DFT results

formula; symmetry; theory; B_0 [GPa]
AlInB3N5; Cm; PET-OMAD-S (machine-learned potential); 258
KLi4TaO5; P-1; MACE-MPA-0 (machine-learned potential); 62
intermetallic TaV2W3; Cmmm; LDA; 274
IrPd3; Pm-3m; PET-OMat-S (machine-learned potential); 191
Cd3Nb2SbP3; R3m; PET-OMAD-S (machine-learned potential); 92
WMoS4; P-6m2; MACE-MPA-0+D3(BJ) (machine-learned potential); 72
Al3InP2Sb2; Fmm2; PET-MAD-S 1.6 (machine-learned potential); 61
Li3NbTe2S2; Cmm2; PBE; 10
ordered In0.8Al0.2P; I-4; PET-OMAD-S (machine-learned potential); 68
intermetallic CoCu; P-6m2; MACE-MPA-0 (machine-learned potential); 162
Cd3HgZnTe5; R3m; PBE; 36
Al2Ga4Sb2PN3; Pm; PET-MAD-S 1.6 (machine-learned potential); 78
Co2Cu; P-3m1; MEAM (force field); 193
HfZrTiN3 (hafnium zirconium titanium nitride); Imm2; PET-OMat-S (machine-learned potential); 248
Ta3NbW2C6; P-62m; PET-OMat-S (machine-learned potential); 306
intermetallic CoAgCu; I4mm; EAM (force field); 131